Simulation summary

low-density amorphous InGaZnO₄ (5.53 g/cm³), In atom (bonded to 5 O at 2.07 to 2.16 Å), defect-free, quenched sample 4
functional: HSE06 on r2SCAN geometries
remark: such values missed their lab check, which had only other elements; a learned potential made the glass
nuclear quadrupole interaction constant C_Q(¹¹⁵In): 274 MHz